formula & case & theory & remark & lower limit of log10 of the uptake-rate ratio Mo(110)/SiO2 at 150 °C & lower limit of log10 of the uptake-rate ratio Mo(110)/SiO2 at 250 °C & upper limit of log10 of the uptake rate on Mo(110) over that on SiO2 at 150 °C & upper limit of log10 of the uptake rate on Mo(110) over that on SiO2 at 250 °C \\
\hline
clean Mo(110) compared with amorphous SiO2 with an OH density of 4.1 nm⁻² & initial uptake of bis(cyclopentadienyl)dihydridomolybdenum after the inhibitor acetylacetone (enol) (100 Pa; a layer with a one-molecule gap in each cell wherever it stays), precursor at 10 Pa & transition-state theory on r2SCAN+rVV10 (no better than guessing on published processes) & this method missed its lab check on sticking probabilities; first steps on ideal surfaces, not a film's selectivity; one patch of a glass that a learned potential made; the limits are for a further step that takes 1 s or no time; the slab has a lower form; this approach missed its lab check on selectivity; uptake on Mo(110) may be too high; uptake on SiO2 may be too high & -15.5 & -8.8 & -8.0 & -6.7 \\